Computed values

Cu2InGaSe4 (space group I-4), Hg substituting for Ga, 1 in 4 / PBEsol / lattice constant a 5.660 angstrom / c 11.47 angstrom / average bond length at the dopant site (4 nearest neighbors) 2.624 angstrom / relative change in volume per atom 1.210 %
BN (boron nitride) (space group P-6m2, hexagonal), two-dimensional crystal, 2-layer / LDA (remark: doubtful) / conduction band minimum below the vacuum level 1.83 eV; vs experimental value: BN (cubic, F-43m): electron affinity -0.3 eV
C54-titanium disilicide, silicon-site antimony, 25% Sb doping, +2.4% biaxial strain in the (001) plane / PBE / lattice constant a 4.919 angstrom / b-axis lattice constant 8.463 angstrom / c 8.973 angstrom / average bond length at the dopant site (10 nearest neighbors) 2.765 angstrom / relative change in volume per atom 5.411 %
magnesium zinc telluride Mg3ZnTe4 (space group P63mc, hexagonal) / PBEsol (remark: doubtful: it includes the strain energy of another functional's geometry) / E_mix (ref. MgTe and ZnTe, both P63mc) 11.15 meV per atom
yttrium nickel germanide YNi2Ge2 (space group I4/mmm, tetragonal) / LDA (remark: doubtful: it includes the strain energy of another functional's geometry) / E_form -0.72 eV atom⁻¹
GeSiO4 (space group P21/c), (010) surface, 8.7 Å film / HSE06@PBE / IP 9.81 eV
magnesium aluminum nitride MgAl2N2 (space group R-3m, rhombohedral), (11-20) surface, d_slab = 6.1 Å / HSE06 / calculated minimum vertical band gap 1.682 eV
GeSb2Se2Te2 (space group R3m, rhombohedral), two-dimensional crystal, layer count 1 / PET-OMat-S (machine-learned potential) (remark: doubtful: it includes the strain energy of another functional's geometry) / E_form -0.13 eV atom⁻¹